First-principles data

formula & space group & case & functional & remark & result \\
\hline
model 2 of the a-SiO$_{2}$/a-InGaZnO$_{4}$ interface with a nearby O vacancy and added H & - & 2.3 Å into the amorphous InGaZnO4 from interface 1 & r2SCAN & one site in one model; the defect moves or rebonds away from this site; an unsure charge correction; a lower structure may be missing; the passivant doesn't stay bonded at the defect; a nearby site is lower; a lower state of another sort isn't counted; includes a wider rearrangement of the stack; not checked against measurements & binding energy (positive if bound) relative to interstitial H 5.0 Å into the amorphous InGaZnO4 (Fermi level at the VBM of amorphous InGaZnO4) -0.01 eV; binding energy (positive if bound) relative to interstitial H 5.0 Å into the amorphous InGaZnO4 (Fermi level at mid-gap of amorphous InGaZnO4) -0.01 eV; binding energy (positive if bound) relative to interstitial H 5.0 Å into the amorphous InGaZnO4 (Fermi level at the CBM of amorphous InGaZnO4) -0.01 eV \\
elementary step CH$_{2}$CCHCCH* + * → CH$_{2}$CCH* + CHC* on Al-terminated RuAl(100) & - & - & r2SCAN+rVV10//rev-vdW-DF2 & not checked against measurements & reaction energy (each species adsorbed separately) 0.74 eV \\
alpha-quartz SiO$_{2}$ & P3$_{2}$21, #154 & H–Ga complex (H$_\text{i}$–Ga$_\text{Si}$), charge +1, spin 1/2, about C1 symmetry, nucleus: Si with 4 O at 1.58 to 1.70 Å, 1.7 Å from the atom with the most spin & r2SCAN on HSE06 geometries & HSE06, which gave the structure, may spread the hole too far & net spin on the atom (in its Voronoi cell) -0.015 electrons \\
cubic Ir & Fm-3m, #225 & in biaxial tension in (100), equal strains in the plane, free along its normal & r2SCAN & past the first instability in r2SCAN & stiffness of the softest long-wavelength acoustic wave (at 8% biaxial strain) 52.4 GPa; stiffness of the softest long-wavelength acoustic wave (at 10% biaxial strain) -8.7 GPa \\
bare W(110) slab & - & reaction Mo(cht)(CO)3 → C10H7MoO3* + H* (by C-H scission; Mo(cht)(CO)3 = tricarbonyl(cycloheptatriene)molybdenum) at a full inhibitor layer of acetic acid (bound by AcOH → C2H3O2* + ½ H2; 7.4 per nm²), 1.48 nm² cell & rev-vdW-DF2//r2SCAN+rVV10 & not checked against measurements; from a constrained structure, not a true saddle; the inhibitors move aside, over an unknown barrier & transition-state energy (relative to the separated reactants) 6.96 eV; activation barrier (from the adsorbed state) 7.53 eV; shift of the transition-state energy by the inhibitor (inhibited less uninhibited surface, each at its best site) 12.21 eV \\
amorphous HfO$_{2}$ film surface with an areal OH density of 6.7/nm² & - & reaction Hf(NMe2)4 → HfC8H24N4(H)* (in which the surface's O-H bond parts, with what it took from the surface in brackets; Hf(NMe2)4 = tetrakis(dimethylamido)hafnium) at a full inhibitor layer of aniline (bound by aniline + OH* → C6H6N* + H2O; 4.2 per nm²), 1.19 nm² cell & r2SCAN+rVV10 & one patch of a glass that a learned potential made & Bader charge of the reacting O atom at the transition state -1.32 e; Bader charge of the reacting H atom at the transition state 0.56 e; Bader charge of the reacting N atom at the transition state -1.21 e \\
α-Si$_{3}$N$_{4}$ & - & substitutional Ir impurity at the Si site (IrSi), on the 6c site with 4 N neighbours at a mean 1.74 Å & r2SCAN with HSE06 band edges & spin-orbit coupling matters here, and is left out; less sure for a partly filled d or f shell; an unsure finite-size correction; the host's gap may be too narrow & transition level above valence band (-3/-4) 5.01 eV; transition level below conduction band (-3/-4) 1.12 eV; transition level above valence band (-4/-5) 5.59 eV; transition level below conduction band (-4/-5) 0.54 eV \\
wurtzite GaN & P63mc & Al on Ga's site next to a vacancy of Ga, charge -3, atom: Al with 4 N at 1.79 to 1.93 Å, part of the defect & HSE06 ΔSCF on r2SCAN geometries & such values missed their lab check, which had only other elements & core-level Al 2p binding-energy shift (relative to Al on Ga's site at charge 0) -1.55 eV \\